{"formula": "Ba2Mg2Sb3", "sg": "P-1", "case": "neutral Mg monovacancy (site 1 of 2), 28-atom cell", "xc": "DFT-r2SCAN", "remark": "doubtful: the moment doesn't fit the electron count, so bands are partly filled on this k-mesh", "net magnetic moment of the simulation cell (spin only) [μ_B]": 1.061, "largest atomic spin magnetic moment [μ_B]": 0.217}
{"formula": "RbAgPtF6", "sg": "P312", "case": "neutral interstitial Ag, 27-atom cell", "xc": "DFT-r2SCAN", "remark": "doubtful: the moment doesn't fit the electron count, so bands are partly filled on this k-mesh", "net magnetic moment of the simulation cell (spin only) [μ_B]": 0.545, "largest atomic spin magnetic moment [μ_B]": 0.112}
{"formula": "L10 MnAl", "case": "Al-site As, 1 in 16", "xc": "r²SCAN+rVV10", "remark": "doubtful", "net magnetic moment of the simulation cell (spin only) [μ_B]": 42.37}
{"formula": "GeSb2Te4", "sg": "R3m", "case": "Ge-site vanadium, 1 in 4", "xc": "DFT (LDA)", "net magnetic moment of the simulation cell (spin only) [μ_B]": 2.999, "largest atomic spin magnetic moment [μ_B]": 2.758}
{"formula": "ordered Mg0.5Zn0.5Se", "sg": "P3m1", "case": "Se-site Sb (next to 1 Mg and 3 Zn), 1 in 18", "xc": "WC", "remark": "doubtful: the moment doesn't fit the electron count, so bands are partly filled on this k-mesh", "net magnetic moment of the simulation cell (spin only) [μ_B]": 0.610, "largest atomic spin magnetic moment [μ_B]": 0.115}
{"formula": "hcp Fe", "case": "substitutional Ti impurity, 1 in 36", "xc": "DFT-PBEsol", "remark": "doubtful: the cells may be in different spin or electronic states, so their differences needn't come from the stated change", "net magnetic moment of the simulation cell (spin only) [μ_B]": 0.819}
{"formula": "Zn3S2Se", "sg": "P3m1", "case": "Se-site Bi, 1 in 4", "xc": "r²SCAN+rVV10", "remark": "doubtful: the moment doesn't fit the electron count, so bands are partly filled on this k-mesh", "net magnetic moment of the simulation cell (spin only) [μ_B]": 0.567, "largest atomic spin magnetic moment [μ_B]": 0.179}
{"formula": "GaAl2BP4", "sg": "P3m1", "case": "neutral Ga-on-P antisite defect (next to 1 B), 32-atom cell", "xc": "DFT-r2SCAN", "remark": "doubtful: the moment doesn't fit the electron count, so bands are partly filled on this k-mesh", "net magnetic moment of the simulation cell (spin only) [μ_B]": 0.629, "largest atomic spin magnetic moment [μ_B]": 0.112}